Computed values

Compound; Symmetry; Case; Method; Work function φ [eV]
Co5Al3; Cmmm; (110) surface; r²SCAN; 4.51
CoPtP (101) surface; P4/nmm, No. 129; no spin; r²SCAN; 5.01
Rh₂ZnTe (331) surface; Fm3̄m, No. 225; -; r2SCAN+rVV10; 4.73
AcCu₃ (100) surface; Immm, No. 71; -; r2SCAN+rVV10; 3.37